Calculated properties

crystal & system & method & remark & change in apparent activation energy relative to the clean surface, both measured from the gas phase [eV] \\
\hline
reaction Ru(CH2CHCHCH2)(PhEt)* → Ru(cyclo[C(CH2CH2)CHCHCHCHCH])(CH2CHCHCH2)* + H* on Ru(10-15) precovered with 5.9 CO per nm² & 1.69 nm² cell, PhEt: ethylbenzene & RPBE//rev-vdW-DF2 & - & 2.31 \\
the reaction Rh(CH2CHCHCH2)(Cp)* + O* → Rh(CH2CHCCH2)(Cp)* + OH* on Rh(211) precovered with 7.9 O per nm² & 1.78 nm² cell & r²SCAN+rVV10//rev-vdW-DF2 & the same calculation in rev-vdW-DF2 missed its lab check on clean surfaces' barriers; the barrier may be too high, as the path starts above the reactants' lowest state; the layer rearranges into a higher form than its reference, and a lower one may exist; the slab's lower magnetic state isn't used; the clean surface's cell may differ in width; it binds differently on the clean surface & 3.20 \\
H$_2$O* → OH* + H* on Mo(110) already carrying 1.7 × 10¹⁴ C$_6$H$_6$/cm² & cell cross-section 1.75 nm^2 & optB88-vdW//rev-vdW-DF2 & the same calculation in rev-vdW-DF2 missed its lab check on clean surfaces' barriers; the clean surface's cell may differ in width & 0.08 \\
Ir(Me-amd)(CO)$_2$* → Ir(CH$_3$NC(CH$_3$)NCH$_2$)(CO)$_2$* + H* over Ir(111) at 7.4 preadsorbed Si per nm² & 1.61 nm² cell, Me-amd: N,N'-dimethylacetamidinate & RPBE//rev-vdW-DF2 & the surface itself rearranges; it binds differently on the clean surface & 0.02 \\